Crystal & Symmetry & System & Functional & N–W bond length at the defect [Å] \\
\hline
bixbyite In$_2$O$_3$ & Ia$\bar{3}$, No. 206 & complex formed by oxygen-site nitrogen and indium-site tungsten (NO–WIn), defect charge +2, C1 point symmetry & RPBE at r²SCAN's lattice & 1.808 \\